Simulation summary

We ran r²SCAN on SrGa$_{2}$PtO$_{6}$ [R$\bar{3}$] (remark: doubtful) and found that its average electron effective mass is 2.01 m_e.
We ran WC on Rb$_{2}$Na$_{3}$Br$_{5}$ [C2/m] and found that its average electron effective mass is 0.34 m_e.
When Mg$_{3}$SnSe$_{2}$Te$_{2}$ [R3m] (+2.4% (11$\bar{2}$0) biaxial strain) is calculated with GGA-PBEsol, the average electron effective mass is 0.24 m_e.
When PbHg$_{3}$S$_{4}$ [P$\bar{4}$3m] is calculated with HSE, the average electron effective mass is 0.42 m_e.
When C$_{26}$H$_{16}$Te$_{2}$ [P2/c] is calculated with r²SCAN+D4, the average electron effective mass is 6.62 m_e.
When Zn$_{3}$InAlSe$_{6}$ [R3] (+1.5% (0001) biaxial strain) is calculated with DFT-LDA, the average electron effective mass is 0.12 m_e.
When InAlN$_{2}$ [Pca2$_{1}$] (in the GaAlN$_{2}$ lattice) is calculated with DFT-LDA, the average electron effective mass is 0.26 m_e.
When TiW$_{2}$O$_{8}$ [P$\bar{3}$m1] is calculated with HSE06+D3, the average electron effective mass is 0.83 m_e.
When BeZnSn$_{2}$As$_{4}$ [I$\bar{4}$2m] is calculated with r²SCAN, the average electron effective mass is 0.13 m_e.
We ran GGA-PBEsol on PbTi$_{2}$SnO$_{6}$ [Amm2] (-0.5% uniaxial strain parallel to [100]) (remark: doubtful) and found that its average electron effective mass is 1.10 m_e.
We ran r²SCAN on AgBGeO$_{4}$ [I$\bar{4}$] and found that its average electron effective mass is 0.40 m_e.
When C$_{10}$H$_{12}$P$_{2}$O$_{4}$ [P$\bar{1}$] is calculated with r²SCAN+D3(BJ), the average electron effective mass is 1.54 m_e.
We ran r²SCAN on SrPb$_{5}$Te$_{6}$ [C2/m] and found that its average electron effective mass is 0.18 m_e.
When MgBe$_{4}$SSe$_{4}$ [R3m] is calculated with GGA-PBEsol, the average electron effective mass is 0.37 m_e.
When CsPH [C2/m] is calculated with HSE, the average electron effective mass is 0.86 m_e.
We ran r²SCAN+D3(BJ) on C$_{8}$H$_{8}$BrNO$_{2}$ [P2$_{1}$] (shear strain of +6.75% between the [100] and [010] directions) (remark: doubtful) and found that its average electron effective mass is 4.67 m_e.
We ran r²SCAN on NaSr$_{2}$Ca$_{2}$B$_{3}$N$_{6}$ [Fmmm] and found that its average electron effective mass is 0.40 m_e.
We ran WC on cesium auride [Pm$\bar{3}$m] and found that its average electron effective mass is 0.21 m_e.
When Hf$_{4}$Te$_{3}$Se$_{5}$ [Pm] is calculated with r²SCAN, the average electron effective mass is 0.41 m_e.
When Cd$_{7}$ZnS$_{6}$Se$_{2}$ [P3m1] is calculated with r²SCAN, the average electron effective mass is 0.14 m_e.
We ran r²SCAN on InGaAl2O6 [Cm] and found that its average electron effective mass is 0.31 m_e.
We ran GGA-PBEsol on Ag$_{2}$MgCl$_{2}$Br$_{2}$ [Cmmm] and found that its average electron effective mass is 0.27 m_e.
When C6H8N2O3 [C2/c] is calculated with r²SCAN+D3(BJ), the average electron effective mass is 3.40 m_e.
We ran GGA-PBEsol on tantalum pentoxide [Pbam] (uniaxial [100] strain of +2%, laterally clamped) and found that its average electron effective mass is 0.70 m_e.
When C$_{6}$Cl$_{4}$BrNO [P2$_{1}$] is calculated with rVV10 (remark: doubtful), the average electron effective mass is 7.01 m_e.
When bismuth disulfide [C2/m] is calculated with MGGAC, the average electron effective mass is 0.32 m_e.
When Cs2SnPbSe6 [P1] is calculated with GGA-PBEsol, the average electron effective mass is 0.49 m_e.
We ran mBJ on Ba$_{2}$MgN$_{6}$Si$_{6}$O$_{6}$ [R$\bar{3}$] and found that its average electron effective mass is 0.66 m_e.
When Fr$_{3}$KBr$_{4}$ [Cmmm] (-1.5% uniaxial strain parallel to [010]) is calculated with r²SCAN, the average electron effective mass is 0.36 m_e.
When BiTeF [P6$_{3}$mc] is calculated with GLLB-SC, the average electron effective mass is 0.32 m_e.
We ran r²SCAN on BaZn$_{2}$Si$_{2}$O$_{7}$ [Cmcm] (shear strain of +3% between the [100] and [001] directions) and found that its average electron effective mass is 0.42 m_e.
When β-lithium nitride (shear strain of +1.5% between the [11$\bar{2}$0] and [1$\bar{1}$00] directions) is calculated with GLLB-SC, the average electron effective mass is 0.43 m_e.